Calculated properties

Q: What does PBEsol give for trigonal discandium carbide (Sc2C) (No. 164)?
A: The density of states within about 0.2 eV of the Fermi energy is 0.910 states/eV per atom and the ⟨v_F⟩ is 2.123 10⁵ m/s.